First-principles data

Calculations on a Zn atom (bonded to 5 O; to 4 O without the defect; 3.68 Å from the defect) at interstitial H (charge -1; as a hydroxyl; nearest metals Zn at 2.4 Å, Ga at 2.5 Å, Ga at 2.7 Å, Zn at 2.9 Å and Zn at 2.9 Å) in non-crystalline InGaZnO4 with LAK on r²SCAN geometries (remark: such values missed their lab check; a learned potential made the glass; it may ionize in a larger cell; metals trap two of the electrons, and in HSE06 such forms are almost never as stable as charge +1; the sign means little, as η is near 1) yield a ⁶⁷Zn NMR quadrupolar coupling parameter C_Q of -22.5 MHz.
With transition-state theory on PBEsol with r²SCAN+rVV10's prefactor, we obtain for a single Cu adatom at a close-packed step of Mo(110) (remark: the same calculation in r2SCAN+rVV10 missed its lab check on barriers) a Γ_edge per path for hops along the step foot at 25 °C of 1.7e+06 s⁻¹, a Γ_edge per path for hops along the step foot at 100 °C of 3e+07 s⁻¹, a Γ_edge per path for hops along the step foot at 250 °C of 8e+08 s⁻¹ and a Γ_edge per path for hops along the step foot at 400 °C of 4.9e+09 s⁻¹.
With hybrid DFT (HSE06), we obtain for La_Hf in the TiN(001)/a-HfO2/TiN(001) stack with 5.2 excess O per nm² (2.9 Å from the electrode's outer plane at interface 1, at a site bonded to 1 N + 7 O, 8.6×10¹³ per cm²) (remark: one site in one model) a change in the electrode's Bader electron count caused by the defect of -0.40 and a q_B(La), the net Bader charge of 2.22 e.
With transition-state theory on ωB97M-V//r²SCAN+rVV10, we obtain for the reaction MeSH → SMe* + H* (by S-H scission, opening one of the surface's Si-O bonds; MeSH = methanethiol) on a-SiO2 with an OH site density of 4.1 sites/nm² (1.45 nm² cell, gas at 10 Pa) (remark: r2SCAN+rVV10 missed its lab check on sticking probabilities; a lower path may exist; one patch of a glass that a learned potential made; the product can fall back, so it assumes a further step that takes 1 s; the slab has a lower form; with estimated vibrations) a log₁₀ of the net reaction rate per surface site (s⁻¹) at 150 °C, side reactions ignored of -15.2, a log₁₀ of the net reaction rate per surface site (s⁻¹) at 250 °C, side reactions ignored of -14.6, a log₁₀ of the net reaction rate per surface site (s⁻¹) at 350 °C, side reactions ignored of -14.4 and a log₁₀ of the net reaction rate per surface site (s⁻¹) at 450 °C, side reactions ignored of -14.1.
Calculations on the gas-phase dissociative ionization e⁻ + Ru(OMe) → Ru + OCH3⁺ (rearranged) + 2 e⁻ with B2GP-PLYP-D3(BJ)//ωB97X-D3(BJ) (remark: not checked against measurements; an atom's spin-orbit lowering may be too small) yield a thermochemical onset at 0 K of 9.96 eV.
With RPBE, we obtain for Cl-doped Σ13 (320)[001] symmetric tilt grain boundary in fcc Cu (one solute atom per 0.69 nm²) (remark: only its sign in r2SCAN was checked against measurements) a free-surface minus interface segregation energy per solute atom (Rice-Wang, negative = embrittling), with the most stable site on either fracture surface of -2.88 eV.
With r²SCAN-D4//ωB97X-D3(BJ), we obtain for the reaction ZrCl3(NC4H8)(g) + e⁻ → ZrCl3(g) + NC4H8⁻(g) (ligand: pyrrolidino) (remark: not checked against measurements) a thermochemical onset at 0 K of 3.19 eV.
Calculations on Cu segregant at the N-terminated Ru(0001)/TiN(111) coincidence interface (one solute atom per 1.01 nm², matched at 16:13 surface cells, rotated by 13.9°, TiN strained by 0.3% and 0.3%) with DFT (r2SCAN) (remark: this method missed its lab check; an idealized interface, with no sites tried inside the TiN) yield a Rice-Wang change in cleavage work per impurity atom (negative when embrittling), impurity left on the Ru side of the cleaved interface of -0.02 eV and a ΔW_sep (solute on the Ru fracture surface) of 0.00 J m-2.
Calculations on the gas-phase dissociation TeMe(vinyl) → Te(vinyl) + CH3 with ωB97M-V//ωB97X-D3(BJ) (remark: not checked against measurements) yield a bond dissociation energy D_0 of 2.20 eV.
Calculations on the reaction [C4H9S]* + Ru(EtCp)2 → EtCp* + [C4H9S]Ru(EtCp) (Ru(EtCp)2 = bis(ethylcyclopentadienyl)ruthenium) at a full inhibitor layer of butanethiol (bound by BuSH + OH* → C4H9S* + H2O; 3.1 per nm²), less one molecule per cell, on a-Ta2O5 with an OH site density of 4.7 sites/nm² (1.27 nm² cell, gas at 10 Pa) with transition-state theory on optB88-vdW//r²SCAN+rVV10 (remark: not checked against measurements; from a constrained structure, not a true saddle; one patch of a glass that a learned potential made; the products lie above the transition state; the slab has a lower form; with estimated vibrations) yield a log₁₀ of the net reaction rate per surface site (s⁻¹) at 150 °C, side reactions ignored of -16.2, a log₁₀ of the net reaction rate per surface site (s⁻¹) at 250 °C, side reactions ignored of -10.2 and a log₁₀ of the net reaction rate per surface site (s⁻¹) at 350 °C, side reactions ignored of -7.8.
With DFT (LDA), we obtain for a bilayer of MoSSe (S-Mo-Se from the bottom) on MoSe2 sliding from AbA BcB to AbA CaC stacking (sites lettered from the bottom, anions in capitals, strained to a common lattice) (remark: not checked against measurements) a lattice parameter a of 3.211 Å, a change in the vacuum-to-vacuum electric potential difference, top minus bottom of 174.2 mV, a switchable 2D polarization (half the absolute change in out-of-plane dipole moment per unit area) of 0.771 pC/m, a sliding barrier (out of AbA BcB stacking) of 26.31 meV per unit cell, a sliding barrier per area (out of AbA BcB stacking) of 2.945 meV/Å² and an E_barrier for sliding from AbA CaC of 16.24 meV per unit cell.
Calculations on Li on Ga's site in beta-Ga2O3 (C2/m) (on the 4i site with 4 O neighbours at a mean 1.85 Å) with hybrid DFT (HSE06) (remark: a lower state may be missing; the host's gap may be too narrow) yield an E(−/2−) - E_VBM of 1.75 eV and an E_CBM - E(−/2−) of 2.48 eV.
Calculations on Sr(H3SiO4)(H2O)6⁺ (aq) (distorted dodecahedral, singlet, ligand bound by 1 O and 1 OH, protonated at O ×2 and coordinated O; ligand, in any protonation state: silicate) with ωB97M-V/SMD//B3LYP-D4 with no outer waters yield an IAO charge on Sr of 1.80 e, a partial charge of the coordinated H3SiO4 group in the intrinsic atomic orbital basis of -0.87 e, an average IAO charge per water ligand of 0.01 e and a q_IAO(most positive H) of 0.425 e.
Calculations on a free-standing (100) slab of nonpolar orthorhombic (Pbcn) HfO2 with 6 cation layers (indexed on a 4.9 × 5.7 × 5.2 Å cell, with 1 HF taken up on each face per 30 Å² cell) with one-shot HSE06 on r²SCAN+rVV10 orbitals and geometries (remark: this method missed its lab check; sensitive to the arrangement of H; the k-mesh can miss a band edge) yield an E_vac − E_VBM(bulk) averaged over both surfaces of 9.11 eV.
With r²SCAN-D4//PBE0-D3(BJ), we obtain for the gas-phase reaction PF3 + H2O → PF2(OH) + HF (remark: not checked against measurements) a reaction enthalpy ΔH_r at T = 298 K of 20.5 kJ/mol.
With r²SCAN+rVV10, we obtain for the TiCl4/GaSb(110) adsorption system with a bare substrate (coverage 0.63 per nm², intact) (remark: this method missed its lab check) a ΔE_ads (negative means binding) of -0.80 eV.